Relaxed structures from a DFT study of Ge on C's site at the 30° Shockley partial in C (Fd-3m)

They can include metastable forms and reference structures, such as a clean host or a free molecule. Learned potentials proposed many of the starting structures, and made any amorphous part.

The defect in the dipole's cell (C575Ge, charge -2), relaxed in r2SCAN:
576
Lattice="13.4648 -12.3769 0.6472 12.7765 12.3769 -0.4994 0 0 10.0687" pbc="T T T"
C 7.852 5.917 -0.179
C 10.81 3.851 -0.055
C 16.615 4.382 -0.065
C 12.253 5.909 -0.054
C 16.606 5.914 -0.079
C 9.326 6.428 -0.114
C 18.05 6.433 -0.122
C 9.338 7.977 -0.103
C 9.399 1.782 -0.021
C 13.77 1.8 0.019
C 10.844 2.309 -0.014
C 15.205 2.319 0
C 15.176 3.86 -0.036
C 12.263 4.368 -0.042
C 13.707 6.422 -0.048
C 13.716 7.962 -0.036
C 10.814 8.489 -0.049
C 15.168 8.472 -0.043
C 10.855 10.037 -0.005
C 15.194 10.011 -0.009
C 12.332 10.549 0.026
C 8.114 -0.293 0.136
C 12.393 -0.262 0.089
C 9.505 0.237 0.079
C 13.824 0.255 0.072
C 8.139 -1.854 0.209
C 16.831 -1.79 0.18
C 18.361 -4.384 0.308
C 6.733 -3.942 0.316
C 6.733 -2.455 0.306
C 5.276 -4.428 0.378
C 19.818 -3.868 0.375
C 19.814 -2.324 0.356
C 21.323 -1.968 0.519
C 3.852 -1.859 0.468
C 3.888 -0.281 0.559
Ge 21.325 -0.154 0.642
C 2.511 0.251 0.62
C 2.632 1.816 0.74
C 25.893 -0.258 0.758
C 24.48 0.275 0.784
C 4.13 2.317 0.804
C 4.159 3.862 0.864
C 21.664 2.385 1.013
C 21.677 3.909 1.014
C 5.64 4.357 0.978
C 7.115 6.441 1.045
C 8.604 3.842 1.139
C 18.774 4.432 1.133
C 18.772 5.942 1.119
C 6.026 -0.436 1.203
C 7.181 1.745 1.156
C 20.175 1.951 1.187
C 8.636 2.295 1.189
C 17.357 2.347 1.23
C 12.998 3.854 1.229
C 17.339 3.885 1.189
C 10.067 4.364 1.179
C 14.444 4.371 1.221
C 10.059 5.911 1.165
C 14.433 5.909 1.208
C 11.523 6.425 1.197
C 15.88 6.424 1.191
C 11.535 7.97 1.211
C 15.886 7.956 1.197
C 12.999 8.481 1.231
C 14.559 -0.256 1.344
C 11.652 0.251 1.338
C 15.98 0.265 1.327
C 11.588 1.795 1.271
C 15.933 1.813 1.267
C 13.03 2.313 1.265
C 13.036 10.025 1.271
C 14.495 10.538 1.276
C 11.757 -10.534 1.38
C 13.211 -10.024 1.384
C 13.241 -8.481 1.429
C 14.701 -7.973 1.447
C 13.229 -3.86 1.445
C 13.193 -2.319 1.413
C 10.284 -1.816 1.422
C 14.632 -1.801 1.407
C 10.223 -0.272 1.364
C 18.793 -0.193 1.388
C 7.346 0.203 1.353
C 10.349 -7.959 1.473
C 10.35 -6.427 1.484
C 14.71 -6.43 1.467
C 11.798 -5.912 1.463
C 16.171 -5.921 1.498
C 11.784 -4.376 1.455
C 16.159 -4.374 1.491
C 8.883 -3.882 1.5
C 17.618 -3.856 1.53
C 8.858 -2.345 1.468
C 17.583 -2.307 1.489
C 19.034 -1.759 1.525
C 19.112 -6.456 1.62
C 7.451 -5.932 1.568
C 7.447 -4.415 1.561
C 6.008 -1.908 1.552
C 20.583 -4.375 1.686
C 4.554 -3.914 1.66
C 4.571 -2.392 1.673
C 20.015 0.519 1.669
C 22.076 -3.881 1.796
C 22.092 -2.337 1.829
C 4.74 0.214 1.794
C 23.601 -1.808 1.901
C 1.793 -0.27 1.859
C 0.381 0.26 1.893
C 23.745 -0.232 2.039
C 4.865 1.766 2.059
C 22.397 0.359 2.177
C 22.398 1.885 2.228
C 6.384 2.247 2.304
C 6.383 3.823 2.287
C 20.952 4.433 2.305
C 7.853 5.916 2.34
C 19.479 2.498 2.416
C 19.484 3.97 2.385
C 7.856 4.354 2.357
C 16.604 5.919 2.44
C 9.326 6.427 2.405
C 18.049 6.443 2.399
C 9.337 7.977 2.419
C 9.391 1.781 2.499
C 13.767 1.801 2.538
C 18.064 1.863 2.499
C 10.841 2.307 2.505
C 15.2 2.322 2.52
C 10.808 3.85 2.462
C 15.173 3.863 2.483
C 12.262 4.367 2.476
C 16.612 4.388 2.455
C 12.252 5.91 2.464
C 13.708 6.423 2.47
C 13.718 7.964 2.481
C 10.812 8.489 2.467
C 15.173 8.474 2.474
C 10.847 10.036 2.511
C 15.206 10.016 2.506
C 12.328 10.548 2.543
C 13.92 -10.548 2.627
C 12.395 -0.261 2.607
C 16.677 -0.244 2.624
C 9.466 0.239 2.61
C 13.821 0.257 2.592
C 18.047 0.281 2.591
C 11.055 -9.997 2.676
C 15.389 -10.034 2.653
C 11.074 -8.467 2.711
C 15.424 -8.491 2.706
C 12.522 -7.961 2.7
C 12.527 -6.424 2.717
C 13.979 -5.913 2.721
C 9.614 -4.386 2.747
C 13.965 -4.373 2.714
C 11.052 -3.865 2.714
C 15.416 -3.859 2.727
C 11.021 -2.326 2.682
C 15.376 -2.318 2.691
C 8.117 -1.835 2.731
C 12.454 -1.805 2.66
C 16.815 -1.791 2.703
C 8.023 -0.301 2.664
C 16.897 -7.988 2.756
C 8.179 -6.432 2.802
C 16.907 -6.436 2.776
C 9.624 -5.916 2.757
C 18.378 -5.925 2.842
C 18.374 -4.361 2.827
C 6.713 -3.896 2.838
C 6.7 -2.353 2.827
C 5.272 -4.414 2.898
C 19.85 -3.83 2.893
C 19.845 -2.252 2.874
C 3.886 -1.858 2.983
C 21.385 -1.762 3.084
C 3.994 -0.301 3.064
C 2.558 0.246 3.12
C 20.214 0.47 3.222
C 25.89 -0.261 3.283
C 21.578 -0.187 3.319
C 24.485 0.266 3.312
C 2.643 1.812 3.252
C 4.136 2.31 3.316
C 4.163 3.861 3.378
C 21.673 2.418 3.511
C 21.68 3.928 3.535
C 5.643 4.358 3.493
C 20.233 1.943 3.586
C 18.77 5.947 3.644
C 7.118 6.447 3.56
C 7.16 1.737 3.683
C 8.629 2.289 3.708
C 8.601 3.839 3.658
C 12.998 3.854 3.747
C 17.337 3.888 3.712
C 10.066 4.362 3.697
C 14.443 4.371 3.74
C 18.772 4.44 3.658
C 10.059 5.91 3.682
C 14.433 5.908 3.727
C 11.523 6.425 3.714
C 15.879 6.423 3.71
C 11.535 7.97 3.728
C 15.884 7.954 3.717
C 13 8.48 3.747
C 18.925 -0.193 3.808
C 11.655 0.251 3.849
C 11.59 1.795 3.788
C 15.929 1.814 3.79
C 13.03 2.314 3.783
C 17.354 2.35 3.752
C 13.037 10.023 3.785
C 14.498 10.537 3.789
C 11.758 -10.538 3.901
C 13.211 -10.024 3.903
C 13.24 -8.481 3.948
C 13.192 -2.319 3.933
C 10.286 -1.816 3.934
C 14.629 -1.801 3.928
C 10.23 -0.271 3.873
C 14.551 -0.255 3.873
C 7.27 0.201 3.938
C 15.965 0.264 3.856
C 10.35 -7.951 3.992
C 14.701 -7.972 3.965
C 10.352 -6.423 4.002
C 14.711 -6.428 3.985
C 11.798 -5.911 3.981
C 16.174 -5.916 4.016
C 11.784 -4.375 3.973
C 16.164 -4.368 4.007
C 8.883 -3.881 4.012
C 13.228 -3.859 3.964
C 17.628 -3.843 4.046
C 8.86 -2.345 3.98
C 17.596 -2.29 4.001
C 19.066 -1.734 4.03
C 19.115 -6.451 4.136
C 7.45 -5.93 4.078
C 7.447 -4.414 4.069
C 20.59 -4.361 4.2
C 4.55 -3.917 4.185
C 4.562 -2.399 4.211
C 5.983 -1.906 4.163
C 22.074 -3.864 4.305
C 22.103 -2.311 4.356
C 23.605 -1.813 4.424
C 1.804 -0.271 4.366
C 4.663 0.22 4.376
C 0.387 0.258 4.399
C 5.972 -0.434 4.526
C 23.716 -0.248 4.541
C 22.288 0.286 4.597
C 4.846 1.776 4.587
C 22.363 1.854 4.713
C 6.377 2.26 4.824
C 6.38 3.828 4.804
C 20.953 4.426 4.819
C 19.523 2.395 4.895
C 19.504 3.916 4.882
C 7.855 4.356 4.873
C 7.853 5.92 4.855
C 9.325 6.431 4.919
C 18.05 6.436 4.92
C 9.337 7.985 4.931
C 9.399 1.782 5.014
C 18.108 1.838 4.997
C 10.845 2.309 5.021
C 15.204 2.321 5.04
C 10.81 3.85 4.979
C 15.175 3.861 5.003
C 12.263 4.367 4.993
C 16.615 4.384 4.976
C 12.253 5.909 4.981
C 16.605 5.915 4.96
C 13.708 6.422 4.987
C 13.717 7.961 4.998
C 10.815 8.489 4.983
C 15.168 8.471 4.992
C 10.855 10.033 5.029
C 15.195 10.01 5.025
C 13.923 -10.549 5.141
C 12.391 -0.262 5.13
C 16.741 -0.238 5.11
C 9.505 0.237 5.115
C 13.82 0.256 5.114
C 18.174 0.291 5.067
C 13.769 1.8 5.058
C 12.332 10.546 5.057
C 11.04 -10.019 5.186
C 15.392 -10.036 5.168
C 11.065 -8.477 5.227
C 15.426 -8.492 5.221
C 12.518 -7.967 5.217
C 12.525 -6.426 5.234
C 13.979 -5.914 5.238
C 13.967 -4.372 5.231
C 11.051 -3.864 5.232
C 15.421 -3.855 5.243
C 11.018 -2.325 5.201
C 15.385 -2.312 5.206
C 8.14 -1.854 5.244
C 12.452 -1.805 5.179
C 16.834 -1.783 5.212
C 8.115 -0.293 5.171
C 16.899 -7.988 5.271
C 8.176 -6.431 5.321
C 16.91 -6.435 5.291
C 9.623 -5.916 5.275
C 9.611 -4.385 5.265
C 18.378 -4.357 5.342
C 6.733 -2.455 5.341
C 18.38 -5.922 5.357
C 5.276 -4.427 5.418
C 6.733 -3.941 5.353
C 19.852 -3.824 5.408
C 19.856 -2.246 5.39
C 3.853 -1.859 5.502
C 21.385 -1.768 5.611
C 3.892 -0.281 5.591
C 2.516 0.251 5.652
C 25.888 -0.263 5.786
C 21.532 -0.215 5.82
C 24.464 0.264 5.817
C 2.635 1.817 5.773
C 4.131 2.318 5.837
C 4.161 3.864 5.897
C 21.667 2.383 6.017
C 21.677 3.907 6.045
C 5.642 4.36 6.011
C 20.246 0.409 6.06
C 20.245 1.865 6.119
C 7.118 6.447 6.075
C 6.026 -0.436 6.238
C 7.182 1.745 6.19
C 8.636 2.294 6.223
C 8.604 3.842 6.173
C 17.35 3.872 6.225
C 10.068 4.363 6.212
C 18.787 4.402 6.168
C 10.06 5.908 6.197
C 14.434 5.908 6.245
C 18.779 5.927 6.158
C 11.524 6.424 6.23
C 15.881 6.423 6.227
C 11.537 7.967 6.244
C 15.886 7.955 6.233
C 18.964 -0.205 6.344
C 11.589 1.794 6.307
C 15.95 1.809 6.302
C 13.031 2.313 6.301
C 17.381 2.334 6.262
C 12.999 3.854 6.265
C 14.445 4.371 6.258
C 13.001 8.479 6.264
C 13.04 10.021 6.303
C 14.498 10.537 6.308
C 11.751 -10.544 6.412
C 13.209 -10.028 6.416
C 13.197 -2.318 6.448
C 14.639 -1.8 6.442
C 10.223 -0.272 6.4
C 14.576 -0.256 6.383
C 7.346 0.203 6.388
C 11.652 0.251 6.375
C 16.01 0.265 6.361
C 13.239 -8.485 6.463
C 10.346 -7.961 6.507
C 14.701 -7.973 6.48
C 10.35 -6.428 6.518
C 14.711 -6.429 6.501
C 11.797 -5.913 6.498
C 16.175 -5.917 6.532
C 11.785 -4.376 6.49
C 16.166 -4.368 6.523
C 8.882 -3.883 6.536
C 13.23 -3.859 6.48
C 8.858 -2.346 6.503
C 17.604 -2.291 6.515
C 10.284 -1.816 6.457
C 19.069 -1.74 6.546
C 7.451 -5.936 6.604
C 7.446 -4.417 6.597
C 17.63 -3.843 6.561
C 6.008 -1.908 6.588
C 19.115 -6.451 6.653
C 20.591 -4.362 6.715
C 4.554 -3.914 6.697
C 4.572 -2.392 6.709
C 22.077 -3.869 6.82
C 4.741 0.214 6.827
C 22.109 -2.318 6.869
C 23.614 -1.817 6.941
C 1.8 -0.271 6.886
C 0.393 0.257 6.915
C 23.739 -0.254 7.055
C 22.317 0.279 7.069
C 4.866 1.766 7.092
C 22.371 1.845 7.215
C 6.384 2.247 7.338
C 6.383 3.823 7.32
C 20.956 4.413 7.334
C 19.533 2.371 7.433
C 19.512 3.894 7.409
C 7.855 4.353 7.389
C 7.853 5.915 7.371
C 9.327 6.423 7.432
C 18.054 6.432 7.433
C 9.34 7.967 7.442
C 9.391 1.781 7.534
C 18.119 1.826 7.522
C 10.841 2.307 7.539
C 10.808 3.85 7.496
C 15.18 3.858 7.518
C 12.263 4.367 7.51
C 16.621 4.379 7.489
C 12.253 5.909 7.498
C 16.608 5.913 7.474
C 13.708 6.423 7.504
C 13.719 7.963 7.515
C 10.816 8.483 7.499
C 15.173 8.474 7.508
C 10.858 10.027 7.545
C 15.207 10.016 7.54
C 12.401 -0.262 7.642
C 16.761 -0.244 7.638
C 9.465 0.239 7.645
C 13.833 0.255 7.625
C 18.189 0.279 7.603
C 13.775 1.799 7.572
C 15.212 2.318 7.553
C 12.337 10.544 7.573
C 13.924 -10.549 7.657
C 11.043 -10.022 7.7
C 15.391 -10.034 7.685
C 11.066 -8.48 7.742
C 15.425 -8.491 7.738
C 12.518 -7.967 7.733
C 13.968 -4.372 7.747
C 11.052 -3.866 7.748
C 11.022 -2.326 7.717
C 15.388 -2.313 7.722
C 12.457 -1.806 7.695
C 16.838 -1.788 7.73
C 8.023 -0.301 7.699
C 16.898 -7.988 7.788
C 8.178 -6.444 7.836
C 12.525 -6.427 7.75
C 16.909 -6.436 7.808
C 9.623 -5.921 7.791
C 13.979 -5.914 7.754
C 9.613 -4.389 7.781
C 15.421 -3.857 7.759
C 8.116 -1.836 7.766
C 18.379 -5.924 7.874
C 5.274 -4.42 7.932
C 18.376 -4.36 7.858
C 6.713 -3.899 7.873
C 19.852 -3.83 7.924
C 6.699 -2.354 7.862
C 19.856 -2.252 7.905
C 3.887 -1.858 8.017
C 21.396 -1.778 8.115
C 3.994 -0.301 8.098
C 2.559 0.246 8.153
C 25.913 -0.263 8.291
C 21.586 -0.211 8.285
C 24.522 0.259 8.315
C 2.644 1.811 8.285
C 4.135 2.309 8.35
C 4.162 3.859 8.411
C 21.675 2.392 8.537
C 5.641 4.355 8.526
C 21.679 3.91 8.561
C 7.115 6.44 8.591
C 7.159 1.737 8.717
C 20.254 1.867 8.691
C 8.629 2.289 8.742
C 8.6 3.839 8.691
C 17.349 3.873 8.741
C 10.066 4.362 8.73
C 18.786 4.404 8.685
C 10.059 5.909 8.715
C 18.779 5.927 8.672
C 11.523 6.424 8.749
C 15.88 6.421 8.742
C 11.591 1.795 8.821
C 15.947 1.808 8.818
C 13.033 2.313 8.815
C 17.376 2.334 8.778
C 12.999 3.854 8.78
C 14.445 4.37 8.773
C 14.434 5.908 8.76
C 11.536 7.969 8.762
C 15.884 7.953 8.75
C 13.001 8.48 8.782
C 13.04 10.024 8.819
C 14.499 10.538 8.824
C 11.769 -10.542 8.924
C 13.215 -10.024 8.931
C 10.23 -0.271 8.906
C 14.573 -0.257 8.898
C 18.953 -0.214 8.895
C 11.657 0.251 8.882
C 16.004 0.263 8.878
C 20.31 0.387 8.875
C 13.241 -8.482 8.979
C 10.349 -7.959 9.024
C 14.701 -7.972 8.997
C 10.351 -6.428 9.035
C 14.71 -6.429 9.017
C 11.798 -5.913 9.015
C 16.172 -5.92 9.049
C 11.785 -4.376 9.006
C 16.163 -4.372 9.039
C 8.883 -3.884 9.046
C 13.23 -3.859 8.997
C 8.86 -2.346 9.014
C 13.196 -2.318 8.965
C 17.597 -2.302 9.033
C 10.286 -1.816 8.968
C 14.638 -1.801 8.958
C 7.269 0.201 8.973
C 7.452 -5.939 9.11
C 7.447 -4.419 9.102
C 17.624 -3.853 9.078
C 19.059 -1.763 9.069
C 19.112 -6.457 9.169
C 20.583 -4.376 9.23
C 4.55 -3.918 9.217
C 4.561 -2.399 9.244
C 5.982 -1.906 9.198
C 22.081 -3.894 9.321
C 22.099 -2.367 9.367
C 1.804 -0.27 9.4
C 4.661 0.22 9.411
C 0.39 0.26 9.43
C 22.49 0.337 9.427
C 23.618 -1.821 9.454
C 23.801 -0.249 9.536
C 5.971 -0.434 9.561
C 4.844 1.775 9.622
C 22.415 1.859 9.705
C 6.379 3.826 9.839
C 6.376 2.259 9.858
C 19.503 3.912 9.932
C 7.854 4.355 9.908
C 20.954 4.416 9.854
C 18.098 1.837 10.042
C 19.509 2.39 9.97
C 18.16 0.291 10.128
C 13.923 -10.549 10.173
C 11.061 -10.003 10.215
C 15.391 -10.037 10.201
C 11.019 -2.325 10.233
C 15.384 -2.315 10.24
C 12.453 -1.806 10.211
C 16.74 -0.244 10.155
C 11.074 -8.471 10.259
C 15.424 -8.494 10.254
C 12.522 -7.962 10.25
C 16.896 -7.993 10.305
C 12.527 -6.425 10.267
C 16.904 -6.444 10.325
C 9.622 -5.919 10.308
C 13.98 -5.913 10.272
C 9.611 -4.387 10.298
C 13.967 -4.373 10.264
C 11.051 -3.865 10.265
C 15.419 -3.858 10.277
C 8.177 -6.437 10.353
C 18.369 -5.937 10.392
